crystal; system; theory; remark; result
gaseous HfF2(OH)2; name: difluorodihydroxohafnium; binary-encounter-Bethe (BEB) theory on Hartree-Fock orbitals with an ωB97M-V threshold; "not checked against measurements; Hartree-Fock's electronic state may differ from DFT's"; "total electron impact ionisation cross-section at 200 eV 7.77 Å²; total electron impact ionisation cross-section at 500 eV 5.05 Å²; total electron impact ionisation cross-section at 1000 eV 3.19 Å²"
gaseous FeI(CO)2; name: dicarbonyliodoiron; ωB97M-V//ωB97X-D3(BJ); "not checked against measurements; spin-contaminated; probably a little low, as the bonds to iodine come out too short"; "EA_v 1.48 eV; anion vertical electron detachment energy (VEDE) 2.49 eV"
beta-Si3N4 (0001) surface, 6.0 NH2/nm² + 6.0 NH/nm²; "reaction N-Zr(C5H5)(NMe2)2* + NH3 → N-Zr(C5H5)(NH2)(NMe2)* + HNMe2 (co-reactant's ligand exchange; following N-H* + ZrCp(NMe2)3 → N-Zr(C5H5)(NMe2)2* + HNMe2; the grafted Zr is bonded to one NH of the surface), cell cross-section 1.50 nm² parallel to the surface"; r2SCAN+rVV10; not checked against measurements; "adsorption energy prior to reaction, negative for binding -0.40 eV; reaction energy with both reactants and products at infinite separation 0.16 eV; best-site reaction energy including product desorption, from separated reactants to separated products (best of the sites found) -0.07 eV; E(adsorbed products) − E(separated reactants), before desorption 0.00 eV; desorption energy of the gas-phase product 0.16 eV"
InGaZnO4 in the amorphous phase; "In atom (bonded to 5 O; 3.61 Å from the defect) at interstitial H (charge +1; as a hydroxyl; nearest metals Zn at 2.2 Å, In at 2.6 Å, Ga at 2.7 Å, In at 2.8 Å and Ga at 2.9 Å)"; r2SCAN meta-GGA; "such values missed their lab check, which had only other elements; a learned potential made the glass"; "C_Q (e²qQ/h) of ¹¹⁵In -159 MHz; electric-field-gradient (EFG) asymmetry η 0.82"
ZnO (space group P63mc) with 2.08% Ge occupancy of the Zn sites (8.8×10²⁰ Ge atoms per cm³); periodic dopants in charge state q = 0, undoped lattice parameters from r2SCAN, w/o SOC; HSE06 on r2SCAN geometries; not checked against measurements; "E_F − E_C (rigid-band approximation, undoped host at the same electron concentration) 1.443 eV; Fermi-level DOS of the undoped crystal in the rigid-band approximation (RBA) at the same electron density n 2.5e+21 per eV per cm³"
α-quartz GeO2; B_O center; HSE06 hybrid DFT; a further charge may be stable; "highest stable charge q 3 e; minimum stable charge state -1 e"
HfO2 with the monoclinic P21/c structure, Sr acceptors on 3.12% of the cation sublattice, O-site vacancies (1.56%) providing charge compensation; epitaxially strained to the (111) plane of the polar phase at -1% biaxial strain, in its own lowest-energy orientation, single Hf31SrO63 SQS; r2SCAN+rVV10; the monoclinic phase is strongly distorted; "average Z*_Born(Sr) 2.69 e; average Z*_Born(Hf) 5.15 e; average Z*_Born(O) -2.58 e"
gaseous Nb(vinyl)F4⁻; doublet, anion of: tetrafluoro(vinyl)niobium; ωB97X-D3(BJ); -; E_ZPE 1.327 eV